Calculated properties

formula  symmetry  functional  magnetic moment [μB per atom]
AgSc15O16(SeO3)8  P1, no. 1  DFT-r2SCAN  0.00
NbGa2  Cmmm, no. 65  DFT-r2SCAN  0.00
ZrAgSb2  Pmmn, no. 59  DFT-r2SCAN  0.00
TcSi  Pm-3m, no. 221  DFT-r2SCAN  0.00
L11 PtCu  R-3m, no. 166  DFT-r2SCAN  0.00
Ga(OH)2Cl  P1, no. 1  DFT-r2SCAN  0.00
L12 Mn3Ir  -  DFT-r2SCAN  0.93
CrB-type ThIr  -  DFT-r2SCAN  0.00